First-principles data

1. Cs4RbCuO2Se (P4/mmm), Ba substituting for Rb, 1 in 4: DFT (r2SCAN) substitution energy E_sub -0.56 eV
2. Fe3O4 (Fd-3m), Mo substituting for Fe (4-fold site), 1 in 12: DFT-PBEsol substitution energy E_sub 1.48 eV
3. chromium silicon telluride (R-3, No. 148), germanium substituting for silicon, 1/6 substitution: SevenNet-0+D3(BJ) (machine-learned potential) substitution energy E_sub 0.11 eV
4. Mg3CrN4 (Pmn21), C substituting for N (site 2 of 3), 1 in 16: r2SCAN+rVV10 (remark: doubtful: it includes the strain energy of another functional's geometry) substitution energy E_sub 4.13 eV
5. InAsS3 (Pnma), Bi substituting for As, 1 in 8: SevenNet-0+D3(BJ) (machine-learned potential) substitution energy E_sub -0.88 eV
6. strontium metatantalate (P4/mmm, No. 123), niobium substituting for tantalum, 1/8 substitution: hybrid DFT (HSE06) (remark: doubtful: it includes the strain energy of another functional's geometry) substitution energy E_sub 0.64 eV
7. Y2CoNi3As4 (C222), Sb substituting for As (site 3 of 3), 1 in 12: hybrid DFT (HSE06) substitution energy E_sub 0.63 eV
8. Ga3AlN3As (Cm), In substituting for Al (site 1 of 2), 1 in 4: DFT (r2SCAN) substitution energy E_sub 2.35 eV
9. Ti2Cu3Al3 (Pmmm), Sn substituting for Al (site 2 of 3), 1 in 12: DFT (r2SCAN) substitution energy E_sub 0.10 eV
10. PtPd3Al3Si (R3), Ag substituting for Pt, 1 in 4: TPSS (remark: doubtful: it includes the strain energy of another functional's geometry) substitution energy E_sub 2.19 eV
11. Hf6N2O (P-31m), Se substituting for N, 1 in 6: DFT (r2SCAN) (remark: doubtful) substitution energy E_sub 3.18 eV
12. 2H-CuGaO2 (P63/mmc), Sn substituting for Ga, 1 in 8: DFT (r2SCAN) (remark: doubtful: it includes the strain energy of another functional's geometry) substitution energy E_sub 2.72 eV
13. Ag1 Au2 In2 Sn1 (P-4m2, No. 115), germanium substituting for tin, 1/4 substitution: DFT (r2SCAN) substitution energy E_sub 0.45 eV
14. lithium peroxide (P42/mnm, No. 136), potassium substituting for lithium, 1/16 substitution: MACE-MPA-0 (machine-learned potential) substitution energy E_sub 1.82 eV
15. B6 C1 Li1 (Amm2, No. 38), beryllium substituting for lithium, 1/8 substitution: DFT (LDA) (remark: doubtful: it includes the strain energy of another functional's geometry) substitution energy E_sub 2.31 eV
16. Hg3 Mg1 Te5 Zn1 (Cm, No. 8), iodine substituting for tellurium (site 3 of 5), 1/15 substitution: DFT (r2SCAN) (remark: doubtful) substitution energy E_sub 0.58 eV